We ran r2SCAN on cadmium replacing zinc (site 1 of 4) in Ir2AgZn9 (space group P4/mmm) (1 in 36) and found that its substitution energy E_sub is 0.25 eV.
When aluminum replacing gallium in La2GaTe (space group Cmcm) (1 in 8) is calculated with HSE06, the substitution energy E_sub is 0.42 eV.
We ran PBEsol on Bi substituting for Cu in Pt7Cu (space group Fm-3m) (1 in 4) (remark: doubtful) and found that its substitution energy E_sub is 0.39 eV.
When bismuth replacing tungsten in NbW2MoS8 (space group Imm2) (1 in 4) is calculated with HSE06+D3(BJ) (remark: doubtful: it includes the strain energy of another functional's geometry), the substitution energy E_sub is 6.32 eV.